Calculated properties

Li2CdSn3S8 (R-3m), no spin / DFT (r2SCAN) / shear modulus: 25.3 GPa / Young's modulus: 64.9 GPa